Simulation summary

When HfO2: monoclinic HfO2 with 2 N and 1 O added, structure 7d63e1 is calculated with PBEsol, the relative energy (starting structure = 0) is -3.22 eV.

When Si: silicon with 2 Si removed, in charge state +1, structure e26807 is calculated with PBEsol, the relative energy (starting structure = 0) is -1.27 eV.